Relaxed structures from a DFT study of Pt on Ga's site in GaAl7N8 (Cm)

They can include metastable forms and reference structures, such as a clean host or a free molecule. Learned potentials proposed many of the starting structures, and made any amorphous part.

A periodic cell (Al28Ga3N32Pt, charge -1, net moment 2 μB), relaxed in HSE06:
64
Lattice="-5.0094 -6.2314 -5.3961 5.0094 -6.2314 5.3961 -5.0098 -6.2314 5.3975" pbc="T T T"
Al -5.009 -7.787 -2.667
Al -7.519 -9.352 -1.799
N -4.377 -9.358 -1.821
Al -2.486 -9.347 -1.793
N -4.414 -6.23 -1.775
Al -2.514 -6.23 -1.792
Al -2.486 -3.113 -1.793
Al -4.971 -12.461 0.005
N -2.119 -12.461 0.017
N -6.965 -9.352 -0.001
Ga -5.019 -9.367 -0.008
N -1.9 -9.351 0.008
Al 0.007 -9.374 0.008
Al -4.998 -6.23 0.019
N -1.962 -6.23 0.012
Ga -0.01 -6.23 0.001
N -1.9 -3.108 0.008
Al 0.007 -3.086 0.008
Al -7.513 -10.91 0.921
N -4.406 -10.927 0.941
Al -2.5 -10.901 0.922
N -4.4 -7.791 0.884
Al -2.507 -7.799 0.908
N 0.614 -7.813 0.903
Al -2.507 -4.66 0.908
N 0.614 -4.646 0.904
N 0.651 -10.78 1.03
N 0.651 -1.68 1.03
N -6.895 -14.011 2.723
Al -5.002 -14.015 2.714
N -1.902 -14.024 2.722
N -6.895 -10.911 2.722
Al -5.002 -10.907 2.715
N -1.902 -10.898 2.722
Al 0 -10.904 2.729
Al -5.011 -7.805 2.668
N -1.869 -7.811 2.691
Al 0.021 -7.799 2.687
Al 0.021 -4.661 2.687
N -1.869 -4.648 2.691
N -4.272 -6.23 3.243
N -4.412 -15.578 3.596
N -4.381 -12.461 3.57
Al -2.485 -12.461 3.604
N -4.412 -9.345 3.596
Al -2.51 -9.339 3.597
N 0.632 -9.333 3.576
Al -2.44 -6.23 3.561
N 0.582 -6.23 3.576
Al 2.502 -6.23 3.597
Pt -4.97 -6.23 5.199
N -1.899 -12.461 5.407
N -1.956 -9.339 5.395
Ga -0.01 -9.324 5.389
N -1.888 -6.23 5.395
Al -2.507 -14.021 6.295
Al -2.507 -10.901 6.295
N 0.609 -10.9 6.28
Al -2.504 -7.781 6.317
N 0.604 -7.764 6.337
Al 2.509 -7.79 6.318
N -1.906 -14.021 8.087
N -1.905 -10.901 8.088
Al -0.002 -10.886 8.064

A periodic cell (Al28Ga3N32Pt, charge -2, net moment 1 μB), relaxed in HSE06:
64
Lattice="-5.0094 -6.2314 -5.3961 5.0094 -6.2314 5.3961 -5.0098 -6.2314 5.3975" pbc="T T T"
Al -5.006 -7.787 -2.673
Al -7.51 -9.353 -1.807
N -4.366 -9.352 -1.816
Al -2.481 -9.345 -1.797
N -4.416 -6.226 -1.781
Al -2.517 -6.228 -1.801
Al -2.493 -3.12 -1.812
N -6.863 -12.458 -0.002
Ga -5.01 -9.356 0
N -6.949 -9.349 -0.021
N -1.898 -9.345 0.004
Al -4.996 -6.23 0.02
N -1.966 -6.232 0.005
Ga -0.011 -6.217 -0.012
N -1.916 -3.125 -0.004
N -2.179 -12.478 0.052
Al -7.531 -10.909 0.9
N -4.396 -10.921 0.933
Al -2.487 -10.901 0.919
N -4.407 -7.784 0.904
Al -2.514 -7.796 0.915
N 0.61 -7.793 0.878
Al -2.511 -4.666 0.907
N 0.613 -4.635 0.881
N 0.683 -10.736 1.01
N 0.645 -1.695 1.037
N -6.898 -14.009 2.715
Al -5.006 -14.014 2.707
N -1.899 -14.025 2.718
N -6.89 -10.919 2.713
Al -5 -10.908 2.698
N -1.886 -10.897 2.715
Al 0.024 -10.898 2.68
Al -5.015 -7.771 2.741
N -1.848 -7.81 2.687
Al 0.042 -7.796 2.67
Al 0.046 -4.651 2.673
N -1.837 -4.633 2.677
N -4.182 -6.183 3.189
N -4.405 -15.564 3.587
N -4.377 -12.461 3.556
Al -2.478 -12.456 3.591
N -4.394 -9.369 3.575
Al -2.5 -9.339 3.586
N 0.629 -9.331 3.574
Al -2.395 -6.215 3.567
N 0.6 -6.226 3.56
Al 2.543 -6.245 3.613
Pt -5.094 -6.436 5.007
Al -4.989 -15.615 5.405
N -1.899 -12.457 5.396
Al -5.012 -9.283 5.378
N -1.959 -9.332 5.387
Ga -0.016 -9.326 5.378
Al 0.071 -6.23 5.393
Al -2.511 -14.028 6.275
Al -2.511 -10.894 6.285
N 0.603 -10.895 6.275
Al -2.52 -7.765 6.301
N 0.595 -7.777 6.337
Al 2.5 -7.809 6.317
N -1.927 -14.038 8.054
N -1.904 -10.897 8.077
Al 0.008 -10.878 8.072

A periodic cell (Al28Ga3N32Pt, charge -3), relaxed in HSE06:
64
Lattice="-5.0094 -6.2314 -5.3961 5.0094 -6.2314 5.3961 -5.0098 -6.2314 5.3975" pbc="T T T"
Al -4.982 -7.788 -2.716
Al -7.506 -9.363 -1.816
N -4.373 -9.346 -1.809
Al -2.49 -9.339 -1.814
N -4.418 -6.23 -1.777
Al -2.519 -6.229 -1.8
Al -2.49 -3.12 -1.814
N -6.804 -12.461 0.005
Al -4.843 -12.461 0.001
N -6.952 -9.355 -0.033
Ga -5.02 -9.336 0.003
N -1.914 -9.332 -0.002
Al -5 -6.23 0.028
N -1.969 -6.23 0.005
N -1.914 -3.127 -0.002
N -2.369 -12.461 0.088
Al -7.509 -10.926 0.894
Al -2.514 -10.874 0.925
N -4.412 -7.771 0.922
Al -2.518 -7.789 0.922
N 0.603 -7.813 0.859
Al -2.518 -4.671 0.922
N 0.603 -4.646 0.859
N -4.421 -10.881 0.956
N 0.707 -10.742 1.022
N 0.706 -1.717 1.022
N -6.889 -14 2.723
Al -5.006 -14.029 2.713
N -1.886 -14.03 2.712
N -6.889 -10.922 2.722
Al -5.006 -10.893 2.712
N -1.886 -10.892 2.712
Al 0.028 -10.903 2.68
N -1.812 -7.827 2.673
Al 0.069 -7.808 2.664
Al 0.069 -4.651 2.664
N -1.812 -4.632 2.673
Al -5.025 -7.737 2.779
N -4.089 -6.23 3.252
N -4.372 -12.461 3.548
N 0.608 -6.229 3.533
N -4.398 -15.573 3.588
Al -2.473 -12.461 3.577
N -4.398 -9.35 3.588
Al -2.497 -9.328 3.579
N 0.637 -9.345 3.587
Al -2.328 -6.23 3.582
Al 2.592 -6.23 3.605
Al -5.001 -15.655 5.392
Ga -5.025 -12.461 5.38
N -1.905 -12.461 5.383
Ga -0.011 -9.355 5.399
Al -5.001 -9.267 5.392
N -1.942 -9.335 5.363
Al -2.523 -14.04 6.257
Al -2.523 -10.882 6.256
N 0.597 -10.92 6.318
Al -2.499 -7.765 6.29
Al 2.496 -7.817 6.321
N 0.589 -7.81 6.353
N -1.944 -14.059 8.023
N -1.945 -10.863 8.023
Al -0.016 -10.955 8.176
Pt -0.324 -12.461 10.323

A periodic cell (Al28Ga3N32Pt, charge +3), relaxed in DD-RSH-CAM with forces of up to 0.10 eV/Å left:
64
Lattice="-5.0094 -6.2314 -5.3961 5.0094 -6.2314 5.3961 -5.0098 -6.2314 5.3975" pbc="T T T"
Al -5.041 -7.787 -2.598
Al -7.513 -9.356 -1.794
N -4.374 -9.341 -1.845
Al -2.487 -9.338 -1.805
N -4.409 -6.23 -1.795
Al -2.495 -6.231 -1.797
Al -2.487 -3.123 -1.805
Pt -9.891 -12.462 0.006
N -6.939 -12.462 0.008
N -1.843 -12.462 0.007
N -6.949 -9.346 0.002
Ga -4.99 -9.344 -0.005
N -1.904 -9.339 0.001
Al -5.004 -6.231 0.019
N -1.945 -6.231 -0.001
N -1.904 -3.122 0.001
Al -7.401 -10.886 0.92
N -4.373 -10.942 0.913
N 0.619 -10.87 0.916
Al -2.499 -10.839 0.945
N -4.385 -7.751 0.932
Al -2.494 -7.774 0.909
N 0.626 -7.827 0.929
Al -2.494 -4.687 0.909
N 0.626 -4.635 0.929
N 0.619 -1.591 0.916
N -6.894 -14.016 2.702
Al -4.985 -13.999 2.703
N -1.896 -14.026 2.712
N -6.894 -10.908 2.702
Al -4.985 -10.925 2.703
N -1.896 -10.898 2.712
Al -5.041 -7.873 2.658
N -1.889 -7.791 2.704
Al 0.017 -7.799 2.702
N -1.889 -4.67 2.704
Al 0.017 -4.663 2.702
Al -0.031 -10.905 2.798
Al 2.5 -6.231 3.524
N -4.41 -15.572 3.596
N -4.379 -12.462 3.567
Al -2.495 -12.462 3.61
N -4.409 -9.352 3.596
N 0.636 -9.351 3.552
Al -2.503 -9.337 3.602
N -4.378 -6.231 3.573
Al -2.376 -6.231 3.579
N 0.614 -6.231 3.603
Al -5.043 -15.489 5.349
Al -5.043 -9.435 5.348
Ga -5.01 -12.462 5.395
N -1.896 -12.462 5.402
N -1.94 -9.346 5.399
Ga 0.019 -9.349 5.391
Al 0.029 -6.231 5.395
Al -2.492 -14.015 6.292
Al -2.492 -10.909 6.292
N 0.624 -10.942 6.328
Al 2.51 -7.854 6.341
Al -2.391 -7.806 6.316
N 0.637 -7.75 6.309
N -1.896 -14.022 8.099
N -1.896 -10.902 8.099
Al -0.031 -10.82 8.054

A periodic cell (Al28Ga3N32Pt, charge +2, net moment 1 μB), relaxed in DD-RSH-CAM:
64
Lattice="-5.0094 -6.2314 -5.3961 5.0094 -6.2314 5.3961 -5.0098 -6.2314 5.3975" pbc="T T T"
Al -5.041 -7.783 -2.613
Al -7.523 -9.357 -1.799
N -4.382 -9.345 -1.842
Al -2.492 -9.341 -1.804
N -4.414 -6.23 -1.787
Al -2.505 -6.23 -1.796
Al -2.491 -3.118 -1.804
N -6.965 -9.353 0.001
Ga -5.004 -9.355 -0.011
N -1.906 -9.349 0
Al -5.006 -6.23 0.013
N -1.954 -6.23 0
Ga -0.008 -6.23 -0.002
N -1.905 -3.111 0
Al -7.452 -10.887 0.93
N -4.384 -10.948 0.915
Al -2.496 -10.864 0.934
N -4.393 -7.768 0.904
Al -2.501 -7.785 0.899
N 0.617 -7.827 0.921
Al -2.501 -4.675 0.899
N 0.617 -4.633 0.921
N 0.609 -10.862 0.98
N 0.609 -1.597 0.98
Al -5.039 -7.846 2.642
N -6.897 -14.014 2.706
Al -4.993 -14.004 2.706
N -1.908 -14.024 2.715
N -6.896 -10.908 2.706
Al -4.993 -10.918 2.706
N -1.908 -10.898 2.715
N -1.89 -7.795 2.693
Al 0.012 -7.797 2.696
N -1.89 -4.664 2.693
Al 0.011 -4.662 2.696
Al -0.031 -10.908 2.783
N -4.383 -6.23 3.429
Al -2.433 -6.23 3.543
Al 2.502 -6.23 3.535
N -4.419 -15.584 3.595
N -4.386 -12.461 3.568
Al -2.501 -12.461 3.61
N -4.419 -9.339 3.595
Al -2.514 -9.334 3.597
N 0.628 -9.346 3.554
N 0.604 -6.23 3.601
Al -5.035 -15.528 5.369
N -1.902 -12.461 5.402
Al -5.035 -9.394 5.368
N -1.955 -9.338 5.397
Ga 0.005 -9.336 5.386
Pt -4.872 -6.23 5.35
N -1.978 -6.23 5.389
Al 0.002 -6.23 5.392
N 3.147 -6.23 5.386
Al -2.502 -14.016 6.289
Al -2.502 -10.906 6.289
N 0.616 -10.923 6.3
Al -2.443 -7.804 6.326
Al 2.513 -7.827 6.33
N 0.626 -7.743 6.311
Al -0.03 -10.845 8.038
N -1.906 -14.023 8.089
N -1.907 -10.899 8.089

A periodic cell (Al28Ga3N32Pt, charge +1, net moment 2 μB), relaxed in DD-RSH-CAM:
64
Lattice="-5.0094 -6.2314 -5.3961 5.0094 -6.2314 5.3961 -5.0098 -6.2314 5.3975" pbc="T T T"
Al -5.023 -7.8 -2.647
N -4.379 -9.356 -1.831
Al -2.489 -9.344 -1.803
N -4.414 -6.23 -1.804
Al -2.507 -6.23 -1.805
Al -2.489 -3.115 -1.803
N -6.995 -12.461 0.002
Al -5.02 -12.461 0.001
N -1.908 -12.461 0
Ga -5.003 -9.353 -0.007
N -6.957 -9.344 -0.003
N -1.905 -9.341 -0.001
Al -4.999 -6.23 0.003
N -1.957 -6.23 -0.005
Ga -0.005 -6.23 -0.006
N -1.905 -3.119 -0.001
Al -7.488 -10.872 0.925
N -4.386 -10.947 0.916
Al -2.494 -10.866 0.926
N -4.393 -7.766 0.905
Al -2.503 -7.784 0.9
N 0.618 -7.804 0.919
Al -2.503 -4.675 0.9
N 0.618 -4.655 0.919
N 0.621 -10.755 0.986
N 0.62 -1.704 0.986
N -6.897 -14.016 2.703
Al -4.994 -14.008 2.702
N -1.902 -14.025 2.709
N -6.897 -10.906 2.703
Al -4.994 -10.915 2.702
N -1.902 -10.897 2.709
Al -0.013 -10.891 2.749
Al -5.023 -7.824 2.664
N -1.888 -7.794 2.695
Al 0.014 -7.793 2.695
N -1.889 -4.666 2.695
Al 0.013 -4.667 2.695
N -4.375 -6.23 3.421
N -4.415 -15.575 3.591
Al -2.511 -15.584 3.595
N -4.382 -12.461 3.56
Al -2.491 -12.461 3.602
N -4.415 -9.348 3.591
Al -2.511 -9.338 3.596
N 0.63 -9.335 3.565
Al -2.461 -6.23 3.553
N 0.6 -6.23 3.607
Al 2.503 -6.23 3.55
Al -5.021 -15.528 5.38
N -1.895 -12.461 5.397
Al -5.021 -9.394 5.379
N -1.947 -9.347 5.394
Ga 0.006 -9.338 5.389
Pt -4.921 -6.23 5.391
Al -2.501 -14.012 6.29
Al -2.501 -10.91 6.29
N 0.616 -10.925 6.301
Al -2.479 -7.819 6.322
Al 2.515 -7.824 6.323
N 0.623 -7.744 6.312
N -1.903 -14.02 8.091
N -1.903 -10.902 8.091
Al -0.014 -10.867 8.06

A periodic cell (Al28Ga3N32Pt, net moment 3 μB), relaxed in DD-RSH-CAM:
64
Lattice="-5.0094 -6.2314 -5.3961 5.0094 -6.2314 5.3961 -5.0098 -6.2314 5.3975" pbc="T T T"
Al -5.004 -7.799 -2.674
N -4.375 -9.357 -1.83
Al -2.483 -9.348 -1.801
N -4.413 -6.23 -1.801
Al -2.507 -6.23 -1.803
Al -2.483 -3.112 -1.801
N -6.908 -12.461 0.002
Al -4.985 -12.461 0.003
N -6.955 -9.339 -0.008
Ga -5.01 -9.346 -0.007
N -1.901 -9.348 0.004
Al -4.997 -6.23 0.002
N -1.954 -6.23 -0.001
N -1.901 -3.112 0.004
Al -7.476 -10.895 0.913
N -4.413 -10.924 0.93
Al -2.525 -10.884 0.916
N -4.392 -7.763 0.905
Al -2.5 -7.789 0.903
N 0.619 -7.807 0.914
Al -2.5 -4.67 0.902
N 0.619 -4.652 0.914
N 0.669 -10.763 0.985
N 0.669 -1.697 0.985
N -6.895 -14.015 2.714
Al -5.002 -14.015 2.708
N -1.895 -14.025 2.7
N -6.895 -10.907 2.714
Al -5.002 -10.908 2.708
N -1.895 -10.898 2.7
Al 0.005 -10.892 2.723
Al -5.006 -7.8 2.679
N -1.886 -7.801 2.692
Al 0.008 -7.795 2.691
N -1.886 -4.658 2.692
Al 0.008 -4.665 2.691
N -4.326 -6.23 3.423
N -4.412 -15.578 3.594
Al -2.508 -15.579 3.592
N -4.376 -12.461 3.558
Al -2.481 -12.461 3.592
N -4.412 -9.344 3.594
Al -2.508 -9.343 3.592
N 0.634 -9.334 3.566
Al -2.448 -6.23 3.578
N 0.575 -6.23 3.58
Al 2.473 -6.23 3.567
Al -5.005 -15.558 5.393
Ga -5.01 -12.461 5.391
N -1.896 -12.461 5.395
Al -5.005 -9.364 5.393
N -1.946 -9.352 5.388
Ga 0 -9.345 5.389
N 2.89 -6.23 5.392
Pt 4.99 -6.23 5.383
Al -2.499 -14.015 6.293
Al -2.499 -10.907 6.293
N 0.618 -10.928 6.301
Al -2.467 -7.796 6.309
N 0.597 -7.767 6.327
Al 2.485 -7.806 6.312
N -1.898 -14.014 8.092
N -1.898 -10.908 8.092
Al 0.003 -10.891 8.075

A periodic cell (Al28Ga3N32Pt, charge -1, net moment 2 μB), relaxed in DD-RSH-CAM with forces of up to 0.12 eV/Å left:
64
Lattice="-5.0094 -6.2314 -5.3961 5.0094 -6.2314 5.3961 -5.0098 -6.2314 5.3975" pbc="T T T"
Al -5.006 -7.791 -2.671
N -4.374 -9.361 -1.821
Al -2.484 -9.348 -1.794
N -4.412 -6.23 -1.781
Al -2.512 -6.23 -1.794
Al -2.484 -3.111 -1.794
Al -4.98 -12.461 0.007
N -2.131 -12.461 0.005
Ga -5.016 -9.364 -0.008
N -1.898 -9.352 0.009
Al 0.011 -9.364 0.011
N -6.964 -9.347 -0.004
Al -4.996 -6.23 0.013
N -1.962 -6.23 0.011
Ga -0.006 -6.229 0
N -1.899 -3.107 0.008
Al 0.01 -3.096 0.011
Al -7.511 -10.902 0.921
N -4.409 -10.928 0.941
Al -2.504 -10.906 0.917
N -4.399 -7.786 0.884
Al -2.508 -7.799 0.906
N 0.615 -7.81 0.908
Al -2.508 -4.661 0.906
N 0.615 -4.65 0.908
N 0.659 -10.758 1.035
N 0.659 -1.701 1.034
N -6.893 -14.012 2.723
Al -5.001 -14.015 2.713
N -1.901 -14.025 2.717
N -6.894 -10.91 2.723
Al -5.002 -10.907 2.714
N -1.902 -10.898 2.717
Al 0.003 -10.9 2.726
Al -5.007 -7.799 2.665
N -1.872 -7.81 2.689
Al 0.017 -7.798 2.688
Al 0.018 -4.661 2.688
N -1.871 -4.649 2.689
N -4.282 -6.23 3.259
N -4.412 -15.58 3.595
Al -2.509 -15.582 3.596
N -4.378 -12.461 3.567
Al -2.483 -12.461 3.6
N -4.413 -9.342 3.595
Al -2.51 -9.34 3.595
N 0.635 -9.329 3.575
Al -2.449 -6.229 3.557
N 0.576 -6.23 3.577
Al 2.491 -6.23 3.592
Pt -4.972 -6.23 5.254
N -1.898 -12.461 5.404
N -1.954 -9.344 5.392
Ga -0.007 -9.327 5.388
N -1.9 -6.23 5.395
Al -2.506 -14.02 6.294
Al -2.506 -10.902 6.295
N 0.611 -10.905 6.281
Al -2.502 -7.789 6.318
N 0.6 -7.762 6.336
Al 2.505 -7.785 6.314
N -1.903 -14.019 8.087
N -1.902 -10.903 8.087
Al 0.003 -10.892 8.061

A periodic cell (Al28Ga3N32Pt, charge -2, net moment 1 μB), relaxed in DD-RSH-CAM:
64
Lattice="-5.0094 -6.2314 -5.3961 5.0094 -6.2314 5.3961 -5.0098 -6.2314 5.3975" pbc="T T T"
Al -5.002 -7.79 -2.677
N -4.365 -9.356 -1.818
Al -7.51 -9.35 -1.807
Al -2.48 -9.346 -1.797
N -4.414 -6.225 -1.784
Al -2.516 -6.227 -1.801
Al -2.491 -3.117 -1.812
N -2.192 -12.477 0.041
Ga -5.008 -9.355 -0.001
N -6.948 -9.346 -0.022
N -1.897 -9.346 0.004
Al -4.995 -6.23 0.016
N -1.966 -6.231 0.004
N -1.914 -3.124 -0.003
Al -7.531 -10.904 0.901
N -4.398 -10.922 0.935
Al -2.49 -10.905 0.915
N -4.405 -7.782 0.902
Al -2.514 -7.796 0.913
N 0.612 -7.792 0.882
Al -2.511 -4.666 0.905
N 0.614 -4.639 0.886
N 0.69 -10.718 1.018
N 0.653 -1.714 1.042
N -6.896 -14.009 2.717
Al -5.005 -14.013 2.707
N -1.898 -14.024 2.715
N -6.888 -10.917 2.714
Al -4.999 -10.906 2.699
N -1.886 -10.897 2.712
Al 0.026 -10.894 2.68
Al -5.01 -7.77 2.734
N -1.852 -7.81 2.685
Al 0.037 -7.796 2.671
Al 0.04 -4.652 2.673
N -1.842 -4.633 2.677
N -4.19 -6.185 3.193
N -4.405 -15.565 3.586
N -4.374 -12.46 3.554
Al -2.476 -12.457 3.59
N -4.395 -9.366 3.577
Al -2.5 -9.341 3.585
N 0.631 -9.326 3.574
Al -2.404 -6.215 3.564
N 0.591 -6.226 3.56
Al 2.529 -6.244 3.609
Pt -5.094 -6.441 5.029
Al -4.986 -15.61 5.408
N -1.898 -12.457 5.396
Ga -5.017 -12.45 5.386
Al -5.008 -9.29 5.384
N -1.957 -9.336 5.385
Ga -0.013 -9.326 5.379
N -1.861 -6.227 5.394
Al 0.066 -6.23 5.395
Al -2.511 -14.028 6.277
Al -2.511 -10.895 6.285
N 0.604 -10.898 6.273
Al -2.519 -7.771 6.303
N 0.594 -7.775 6.339
Al 2.499 -7.802 6.313
N -1.923 -14.034 8.057
N -1.9 -10.899 8.079
Al 0.013 -10.88 8.068

A periodic cell (Al28Ga3N32Pt, charge -3), relaxed in DD-RSH-CAM:
64
Lattice="-5.0094 -6.2314 -5.3961 5.0094 -6.2314 5.3961 -5.0098 -6.2314 5.3975" pbc="T T T"
Al -4.979 -7.792 -2.715
Al -7.505 -9.361 -1.815
N -4.371 -9.35 -1.809
Al -2.49 -9.34 -1.814
N -4.416 -6.23 -1.779
Al -2.518 -6.229 -1.799
Al -2.49 -3.119 -1.814
N -6.811 -12.461 0.006
Al -4.848 -12.462 0.003
N -6.952 -9.354 -0.033
Ga -5.018 -9.338 0.003
N -1.912 -9.335 -0.001
Al -4.998 -6.23 0.025
N -1.969 -6.23 0.005
N -1.913 -3.124 -0.001
N -2.371 -12.461 0.086
Al -7.511 -10.922 0.897
Al -2.516 -10.878 0.925
N -4.41 -7.77 0.917
Al -2.517 -7.789 0.921
N 0.605 -7.811 0.864
Al -2.516 -4.671 0.92
N 0.605 -4.649 0.864
N -4.421 -10.884 0.959
N 0.71 -10.728 1.029
N 0.71 -1.731 1.029
N -6.888 -14 2.725
Al -5.006 -14.029 2.713
N -1.885 -14.03 2.712
N -6.887 -10.922 2.725
Al -5.005 -10.894 2.713
N -1.885 -10.893 2.712
Al 0.03 -10.899 2.681
N -1.816 -7.826 2.674
Al 0.065 -7.806 2.666
Al 0.064 -4.653 2.665
N -1.816 -4.633 2.674
Al -5.021 -7.738 2.77
N -4.095 -6.23 3.241
N -4.37 -12.461 3.546
N 0.606 -6.229 3.535
N -4.398 -15.574 3.589
Al -2.472 -12.461 3.578
N -4.398 -9.349 3.589
Al -2.496 -9.33 3.581
N 0.638 -9.341 3.587
Al -2.338 -6.229 3.581
Al 2.589 -6.23 3.605
Al -4.997 -15.649 5.397
Ga -5.021 -12.461 5.38
N -1.904 -12.461 5.384
Ga -0.009 -9.352 5.399
Al -4.997 -9.273 5.397
N -1.943 -9.337 5.363
Al -2.523 -14.04 6.259
Al -2.523 -10.882 6.259
N 0.6 -10.92 6.313
Al -2.502 -7.768 6.293
Al 2.493 -7.813 6.321
N 0.589 -7.807 6.356
N -1.941 -14.059 8.024
N -1.942 -10.864 8.024
Al -0.012 -10.953 8.166
Pt -0.334 -12.461 10.301
